With r²SCAN, we obtain for CuAl₂S₄ (Fd3̄m, no. 227) an elastic shear modulus of 34 GPa and a modulus of elasticity of 91 GPa.
With r²SCAN+rVV10, we obtain for Bi2TeSe5 (R-3m) (remark: without spin-orbit coupling) a calculated band gap Eg of 0.38 eV.